Q: What does r2SCAN give for neutral antisite W on the Mo sublattice in Nb2W2Mo (space group I4/mmm) (25-atom host supercell)?
A: The mean outward NN displacement Δr around the defect is 0.006 Å and the max. displacement of host atoms is 0.006 Å.

Q: What does PBEsol give for a (100)-oriented surface of ordered PdGe0.5Si0.5 (space group Pmn21) (3.5 Å thick layer)?
A: The WF is 4.75 eV.

Task: estimate the PET-OMat-S (machine-learned potential) result for Pb4CdSTe4 (space group R3m).
Answer: volume 32.3 A^3/atom

Q: What does PBE+D3(BJ) give for SnSSe (space group Cm)?
A: The length of lattice vector a is 13.00 Å, the lattice parameter b is 7.506 Å, the cell length c is 5.921 Å, the mass per unit volume is 5.282 g/cm3, the mean nearest-neighbor separation is 2.638 Å and the conventional unit cell angle β is 90.29 deg.

Q: What does MACE-MPA-0+D3(BJ) (machine-learned potential) give for a sheet of CdCl2-type NiI2 (space group R-3m) (3 layers) (remark: not the ground state)?
A: The energy of cleavage is 0.34 J m-2.

Q: What does LDA give for NbSiC2 (space group P63mc)?
A: The volume is 11.9 A^3/atom.

Q: What does PBE give for a (010)-oriented surface of Pd5PtGe3 (space group Amm2) (5.8 Å thick layer)?
A: The WF is 4.47 eV.

Task: estimate the optB88-vdW result for a neutral Sn-site vacancy (site 2 of 2) in TaSn4S10 (space group P-3m1) (vs. pure elements, 45 atoms/cell).
Answer: defect formation energy 5.46 eV

Q: What does HSE06 give for a sheet of GeSe?
A: The valence band maximum below the vacuum level is 4.76 eV.

Task: estimate the optB86b-vdW result for WTeSe (space group P63mc).
Answer: ΔE_mix vs. P63/mmc WTe2 and P63/mmc WSe2 25.56 meV per atom

Task: estimate the PBEsol result for a (001)-oriented surface of Co3Al4 (space group C2/m) (9.0 Å thick layer).
Answer: calculated band-gap energy 0.00 eV

Q: What does PBEsol give for InGaAl2O6 (space group R3)?
A: The bulk modulus K is 211 GPa.

Task: estimate the PBE result for a (010)-oriented surface of ordered PtGe0.5Si0.5 (space group P21/m) (7.3 Å thick layer).
Answer: WF 4.73 eV

Q: What does HSE06 give for a neutral native Si interstitial in Ge2SiN4 (space group P21/m) (28-atom host supercell) (remark: doubtful)?
A: The calculated largest eigenvalue gap in the neighborhood of the Fermi level is 1.765 eV.

Task: estimate the PBEsol result for SrZn2N2 (space group P2/m).
Answer: length of lattice vector a 4.037 Å, lattice parameter b 3.372 Å, cell length c 5.561 Å, mass per unit volume 5.642 g/cm3, mean nearest-neighbor separation 2.082 Å and conventional unit cell angle β 106.7 deg

Q: What does PBEsol give for CuPt-ordered InP0.5As0.5 (space group R3m)?
A: The volume is 26.6 A^3/atom.